Calculated properties

Ag2CuAuGa8 (I4/mmm, #139) was studied in HSE12s, where its theoretical energy band gap equals 0.0 eV.
Mg4ZnO5 (I4/m, #87) (+1.5% biaxial strain in the (100) plane) was studied in HSE06 hybrid DFT, where its theoretical energy band gap equals 5.1 eV.
YMo2Al4 (I4/mmm) was studied in HSE06 hybrid DFT, where its theoretical energy band gap equals 0.0 eV.
Within DFT (PBEsol), RbLiGa2S4 (I-4, #82) (+1% biaxial strain in the (100) plane) is found to have a theoretical energy band gap of 2.3 eV.
Within RS-DDH, Cs2TeO4 (I4/mmm, #139) is found to have a theoretical energy band gap of 3.6 eV.
Within TM, ZrNbMoCu (F-43m, #216) is found to have a theoretical energy band gap of 0.0 eV.
Within SOGGA11, CdHg4SeTe4 (R3m, #160) (+4.5% biaxial strain in the (11-20) plane, other dimensions held) (remark: doubtful: so small a gap may close between the k-points) is found to have a theoretical energy band gap of 0.1 eV.
Within HSE06 hybrid DFT, BaPb2 (Pnma) (remark: doubtful: the gap is so narrow that the bands may be crossed or inverted) is found to have a theoretical energy band gap of 0.1 eV.
La5C (R-3m, #166) was studied in HISS, where its theoretical energy band gap equals 0.0 eV.
Within SG4, Cd3Ge3S2Se2Te2 (Cm, #8) is found to have a theoretical energy band gap of 0.0 eV.
Within HSE03, CsCu4P3 (R-3m, #166) is found to have a theoretical energy band gap of 0.0 eV.
NaCdI3 (C2/m) was studied in N12-SX, where its theoretical energy band gap equals 3.0 eV.
Within r2SCAN meta-GGA, Ge3TaC (Pm-3m, #221) is found to have a theoretical energy band gap of 0.0 eV.
TaWNb (Amm2, #38) was studied in r²SCAN+SOC, where its theoretical energy band gap equals 0.0 eV.
CsBaF3 (R3c, #161) was studied in GW (G0W0 from PBEsol), where its theoretical energy band gap equals 8.6 eV.
Within HSE06 hybrid DFT, HfTiAl6 (P-6m2) is found to have a theoretical energy band gap of 0.0 eV.
SrLi2SiSSe3 (Cm, #8) was studied in HSE06 hybrid DFT, where its theoretical energy band gap equals 3.0 eV.
Within HSE06 hybrid DFT, Fr6O2IBr (P-6m2, #187) is found to have a theoretical energy band gap of 2.3 eV.
Within MN12-SX, LiSr2NSe (P4/mmm, #123) is found to have a theoretical energy band gap of 1.1 eV.
Cs2SeI4 (I4/mmm, #139) (+1.2% biaxial strain in the (001) plane) was studied in WC, where its theoretical energy band gap equals 1.5 eV.
Within r²SCANh, Ba3BeN2O (P4/mmm, #123) is found to have a theoretical energy band gap of 1.4 eV.
Pb4S6SeTe (R3m, #160) (on the lattice of Sn4S6SeTe) was studied in HSE06 hybrid DFT, where its theoretical energy band gap equals 0.0 eV.
Cs3AuO (P6_3/mmc, #194) was studied in r²SCAN+D4, where its theoretical energy band gap equals 1.7 eV.
Within DFT-LDA, Al3PSb2 (I-4m2, #119) (-4.5% biaxial strain in the (001) plane, other dimensions held) is found to have a theoretical energy band gap of 0.6 eV.